Simulation summary

| Formula | Theory | Remark | Result |
|---|---|---|---|
| P63mc MoN(10-10) on Pm-3m YPd3(100) | r2SCAN+rVV10 | - | W_sep 3.05 J/m²; shortest interfacial contact distance 1.98 Å; ΔΦ (MoN relative to YPd3) -0.55 eV |
| RuAl(100) (Pm-3m)/CaS(100) (Fm-3m) interface | r2SCAN+rVV10 | - | shortest interfacial contact distance 2.43 Å; interface dipole (ID) 1.75 eV |
| In4Sn3O12(001) (P-1)/CsN3(110) (I4/mcm) interface | r2SCAN+rVV10 with HSE06 band edges | - | valence band offset ΔE_v (positive if lower in CsN3) -1.02 eV; conduction band offset ΔE_c (positive if lower in CsN3) -3.64 eV |
| Hf5Si3 on Si(111), with segregated Ba | r2SCAN with HSE06 band edges | this method failed its lab check | electron Schottky barrier 0.57 eV; hole Schottky barrier 0.55 eV |
| TaN(110)/monolayer WSSe (Se side down) contact | r2SCAN+rVV10 with HSE06 band edges | this method failed a lab check: a barrier's change between two contacts, against spectra | electron Schottky barrier 0.66 eV; hole Schottky barrier 1.27 eV |
| Si0.875Ge0.03125Sn0.09375/Si0.375Ge0.625 heterojunction, pseudomorphic on Si(110) | HSE06 + SOC | - | conduction band offset ΔE_c (positive if lower in Si0.875Ge0.03125Sn0.09375) 0.264 eV; valence band offset ΔE_v (positive if lower in Si0.375Ge0.625) -0.216 eV; calculated bandgap of Si0.875Ge0.03125Sn0.09375 0.527 eV; calculated bandgap of Si0.375Ge0.625 0.575 eV |
| ZrRh3(100) (Pm-3m)/AgInTe2(001) (I-42d) interface | r2SCAN+rVV10 | - | shortest interfacial contact distance 2.55 Å; interface dipole (ID) -0.65 eV |
| largely disordered Al in contact with amorphous ZrO2, with 7 O/nm² at the interface | r2SCAN with HSE06 band edges | a learned potential made the glass; doubtful | hole Schottky barrier 4.403 eV |